Calculated properties

NiAs2O6 in P-31m, neutral missing oxygen atom, O-rich regime by DFT-r2SCAN -> E_f 3.86 eV